Calculated properties

At the rev-vdW-DF2 level, the reaction cyclo[CCH(O)CH2CH2CCHCHCH2]* → cyclo[CCH(O)CH2CH2CCHCHCH]* + H* on Rh(100) (remark: not checked against measurements) shows a reaction energy at infinite separation of the adsorbed species of -0.31 eV.
At the RPBE//rev-vdW-DF2 level, the reaction AlH(CH3)Cl* → AlH(CH3)* + Cl* on Al/Cu-terminated θ-CuAl2(101) (remark: this method puts whole depositions too far uphill) shows a reaction energy at infinite separation of the adsorbed species of -0.01 eV.
At the r²SCAN+rVV10//rev-vdW-DF2 level, Al(C2H5)2F* dissociation into Al(C2H5)F* and C2H5* on the Al/Ru-terminated RuAl(110) surface (remark: this method puts whole depositions too far uphill; the slab's lower magnetic state isn't used) shows a reaction energy at infinite separation of the adsorbed species of -0.49 eV.
At the r²SCAN+rVV10 level, the etch step (*N)2(*NH)Si(OH) + HCl(g) → (*N)2(*NH)SiCl + H2O(g) (HCl replacing OH) on β-Si3N4(0001) slab capped with 6.0 NH2/nm² and 6.0 NH/nm² (cell area 1.50 nm²) (remark: not checked against measurements) shows an E_rxn (non-interacting products minus non-interacting reactants) of 0.31 eV, a ΔE (separated reactants → adsorbed products) of -0.19 eV and an E_des of the gaseous product of 0.49 eV.
At the rev-vdW-DF2 level, the reaction cyclo[CCHCHCHCH]* → cyclo[CCCHCHCH]* + H* on Sc/Si-terminated ScSi(010) (axes c < a < b) (remark: not checked against measurements) shows a reaction energy at infinite separation of the adsorbed species of 0.13 eV.
According to optB88-vdW//rev-vdW-DF2, Ni–N bond scission of NiN* to Ni* + N* over the Al termination of NiAl(100) (remark: this method puts whole depositions too far uphill) has a reaction energy at infinite separation of the adsorbed species of -0.99 eV.
According to r²SCAN+rVV10, the reaction PH2* → PH* + H* (decomposition of an adsorbed fragment; the group's H moves to a surface Ge atom that is two bonds from its site, and its P atom bonds to a surface Ge atom that is two bonds from its site) at the two atoms of one dimer (Ge-PH2 and Ge-H) on otherwise clean Ge(001)-2×1 with an in-plane strain of +1.5% (2.64 nm² supercell) (remark: not checked against measurements; a state with two lone dangling bonds may have a lower, spin-polarized form) has a reaction energy of 0.38 eV.
According to rev-vdW-DF2, the elementary step cyclo[C(CH3)CH2CH2CH2CH2]* → cyclo[C(CH3)CH2CH2CH2CH]* + H* on the Ir(100) surface (remark: not checked against measurements) has a reaction energy at infinite separation of the adsorbed species of -0.74 eV.